First-principles data

At the ωB97M-V//ωB97X-D3(BJ) level, the gas-phase dissociative ionization e⁻ + ZnCl(Me-amd) → ZnCl⁺ + Me-amd + 2 e⁻ (Me-amd: N,N'-dimethylacetamidinato) (remark: not checked against measurements) shows a thermochemical threshold energy at 0 K of 12.57 eV.
At the CCSD(T)//ωB97X-D3(BJ) level, gas-phase negative ion formation via e⁻ + GaH2(OH) → GaH(OH) + H⁻ (remark: not checked against measurements) shows a thermochemical threshold energy at 0 K of 2.67 eV.